According to PBEsol, diffusion of the pair of substitutional Ru and a vacancy on Al sites along the Σ5 (310)[001] symmetric tilt grain boundary in L12 Al3Sc (remark: not checked against measurements) has an energy change on moving the defect from bulk Al3Sc to the boundary (negative if energetically favourable) of -2.56 eV.